| crystal | symmetry | system | theory | calculated minimum direct band gap [eV] |
|---|---|---|---|---|
| C12F8N4S2 | C2/m | at 1.5 GPa | rVV10 | 0.371 |